{"compound": "diffusion of F along the (11-24)[1-100] symmetric tilt GB in hcp Ru", "method": "RPBE", "remark": "the same calculation in r2SCAN missed its lab check", "relative stability of substitutional F (energy above the lowest-energy F state there) [eV]": 0.00, "relative stability of the F interstitial (energy above the lowest-energy F state there) [eV]": 0.14}
{"compound": "F diffusion along the coincidence interface of Cu(111) with bcc Ta(110)", "system": "coincidence lattice with 14:10 surface cells, θ = 10.2°, ε(Ta) = 3.1%, -2.7%", "method": "r²SCAN", "remark": "this method missed its lab check; an idealized interface", "relative stability of substitutional F (energy above the lowest-energy F state there) [eV]": 0.32, "energy difference between the substitutional F–vacancy pair on Cu sites and the most stable state of F there [eV]": 0.10, "relative stability of the F interstitial (energy above the lowest-energy F state there) [eV]": 0.00}
{"compound": "F diffusion along the Σ11 (332)[1-10] symmetric tilt grain boundary in bcc Mo", "method": "GGA-PBEsol", "remark": "the same calculation in r2SCAN missed its lab check", "relative stability of substitutional F (energy above the lowest-energy F state there) [eV]": 0.96, "relative stability of the F interstitial (energy above the lowest-energy F state there) [eV]": 0.00}
{"compound": "F diffusion along the Σ3 (111)[1-10] symmetric tilt grain boundary in fcc Ir", "method": "RPBE", "remark": "the same calculation in r2SCAN missed its lab check", "relative stability of substitutional F (energy above the lowest-energy F state there) [eV]": 0.00, "energy difference between the substitutional F–vacancy pair on Ir sites and the most stable state of F there [eV]": 0.15, "relative stability of the F interstitial (energy above the lowest-energy F state there) [eV]": 2.49}
{"compound": "F diffusion along the Ir(111)/Si-terminated 3C-SiC(111) coincidence interface", "system": "lattices matched 4:3 by surface cells, in-plane rotation 30°, SiC lattice strained to fit by 1.9% and 1.9%", "method": "GGA-PBEsol", "remark": "the same calculation in r2SCAN missed its lab check; an idealized interface", "relative stability of substitutional F (energy above the lowest-energy F state there) [eV]": 0.00, "energy difference between the substitutional F–vacancy pair on Ir sites and the most stable state of F there [eV]": 0.28, "relative stability of the F interstitial (energy above the lowest-energy F state there) [eV]": 1.34}
{"compound": "diffusion of F along the fcc Cu Σ5 (310)[001] symmetric tilt GB", "method": "RPBE", "remark": "the same calculation in r2SCAN missed its lab check", "relative stability of substitutional F (energy above the lowest-energy F state there) [eV]": 0.00, "energy difference between the substitutional F–vacancy pair on Cu sites and the most stable state of F there [eV]": 0.38, "relative stability of the F interstitial (energy above the lowest-energy F state there) [eV]": 0.20}
{"compound": "migration of F along a Σ3 [1-10](111) symmetric tilt grain boundary in fcc-Al", "method": "RPBE", "remark": "the same calculation in r2SCAN missed its lab check", "relative stability of substitutional F (energy above the lowest-energy F state there) [eV]": 0.01, "energy difference between the substitutional F–vacancy pair on Al sites and the most stable state of F there [eV]": 0.00, "relative stability of the F interstitial (energy above the lowest-energy F state there) [eV]": 0.33}
{"compound": "F diffusion along the coincidence interface of Rh(111) with two sheets of graphene", "system": "matched at 13:16 surface cells, rotated by 13.9°, graphene strained by -1.6% and -1.6%", "method": "r2SCAN+rVV10", "remark": "the same calculation in r2SCAN missed its lab check; an idealized interface", "relative stability of substitutional F (energy above the lowest-energy F state there) [eV]": 0.76, "relative stability of the F interstitial (energy above the lowest-energy F state there) [eV]": 0.00}